| Compound | Symmetry | Case | Functional | Remark | Result |
|---|---|---|---|---|---|
| alpha-Al2O3 | R-3c | Y on Al's site next to a vacancy of O, net spin 1 μB at charge +3 and 0 μB at charge +2 | HISS | such values missed their lab check | vertical PL energy, conduction band electron captured by the defect at q = +3 6.90 eV; vertical photoionization energy for hole emission from charge state +3 2.55 eV |
| monoclinic HfO2 | - | oxygen divacancy, on the O site with 4 Hf neighbours at a mean 2.20 Å and the O site with 4 Hf neighbours at a mean 2.20 Å, net spin 0 μB at charge 0 and 1 μB at charge -1, in a metastable form at charge 0 | DD-r2SCAN | the host also self-traps holes; such values missed their lab check | Eem^vert (h⁺ capture, initial q = -1) 4.61 eV; vertical photoionization energy for hole emission from charge state 0 6.07 eV |
| monoclinic ZrO2 | - | N at an interstitial site, net spin 1 μB at charge 0 and 0 μB at charge -1, in a metastable form at charge 0 | HISS | one charge is never the lowest (negative U); the host also self-traps holes; such values missed their lab check | Eem^vert (h⁺ capture, initial q = -1) 1.42 eV; vertical photoionization energy for hole emission from charge state 0 4.74 eV |